- Sc4IrCu3 (P4/mmm): r²SCAN density of states within about 0.2 eV of the Fermi level 0.661 states/eV per atom, shear modulus (Hill average) 45.01 GPa, Young's modulus (Hill average) 118.8 GPa, elastic constant C11 152.9 GPa, elastic constant C12 89.80 GPa, elastic constant C13 87.63 GPa
- ZnGeSi2N4 (I-4): r²SCAN density of states within about 0.2 eV of the Fermi level 0.080 states/eV per atom
- Ba2Pt4CuGe3 (P-4m2): WC density of states within about 0.2 eV of the Fermi level 0.570 states/eV per atom
- ScIn4 (P21/m), at the lattice parameters of YIn4: TM density of states within about 0.2 eV of the Fermi level 0.504 states/eV per atom
- RePd6Au2 (C2/m): TPSS density of states within about 0.2 eV of the Fermi level 1.157 states/eV per atom
- Mn5Ni (Amm2): PBEsol density of states within about 0.2 eV of the Fermi level 1.308 states/eV per atom
- In4AlN3As2 (Cm), +1% strain applied along the [010] axis: r²SCAN density of states within about 0.2 eV of the Fermi level 0.057 states/eV per atom, energy relative to the unstrained cell 0.595 meV/atom, uniaxial stress, positive in tension 1.072 GPa
- LaGe4C4 (P-6m2): WC density of states within about 0.2 eV of the Fermi level 0.376 states/eV per atom
- RhIrNi2Al4 (Pmm2): r²SCAN density of states within about 0.2 eV of the Fermi level 0.392 states/eV per atom
- Ti3Sn (Pm-3m), (001) in-plane biaxial strain of +1.6%: HSE12s (remark: doubtful: the average over energy may be far from the value at the Fermi level itself, and can even change the other way) density of states within about 0.2 eV of the Fermi level 0.869 states/eV per atom
- ScFeSb (P63mc): HSE06 density of states within about 0.2 eV of the Fermi level 0.306 states/eV per atom, spin polarisation near the Fermi level -54.24 %, largest spin moment on one atom 2.628 μB
- V6WFe (Amm2): r2SCAN+rVV10 density of states within about 0.2 eV of the Fermi level 1.060 states/eV per atom